DFT results

Within DFT-r2SCAN, TlGeS2 in Pnma, No. 62 is found to have a bulk modulus of 19 GPa.

PtZr8Ge7O32 in C2, No. 5 was studied in DFT-r2SCAN, where its bulk modulus equals 221 GPa.

rubidium copper oxide (RbCuO) in I4/mmm, No. 139 was studied in r2SCAN+rVV10, where its bulk modulus equals 33 GPa.

Within r2SCAN+rVV10, Y2ZrN in Immm is found to have a bulk modulus of 83 GPa.